Computed values

Compound  Space group  Theory  Remark  Result
SrCa4Te5  I4/mmm  r²SCAN and r²SCAN+rVV10  -  high-frequency dielectric constant 5.81; vibrational part of the static dielectric constant 5.50; RI 2.41; optical anisotropy Δn 0.000; below-bandgap Fresnel reflectance 0.171; optical polarizability 48.6 Å³ per formula unit
Ba2GaSnP  P21/m  r²SCAN+SOC  The undoped crystal's own electrons and holes change the coefficient by 10 μV/K or more up to 10¹⁹ per cm³ at 300 K, up to 10²⁰ at 600 K and up to 10²⁰ at 900 K, and the second set's often at heavier doping and lower temperature too. Those values hang on the gap, and on giving electrons and holes the same relaxation time. r2SCAN usually makes a gap too narrow. HSE06 gives these bands a gap of 0.25 eV  Seebeck coefficient α at room temperature without doping 38 μV/K; Seebeck coefficient α at 600 K without doping 35 μV/K; Seebeck coefficient α at 900 K without doping 26 μV/K